clean (110) face of AlSb, reaction Si2H6(g) → SiH3* + SiH3* (dissociative adsorption; SiH3 goes to the Sb atom and SiH3 to the Al atom) at two bonded surface atoms (bare Al and bare Sb), surface cell area 1.61 nm² / r2SCAN+rVV10 / Si-Sb distance at the transition state (a bond that the reaction forms): 2.72 Å / Si-Al distance at the transition state (a bond that the reaction forms): 2.63 Å / Si-Si distance at the transition state (a bond that the reaction breaks): 2.64 Å / lower bound on the transition state's imaginary frequency: 203 cm-1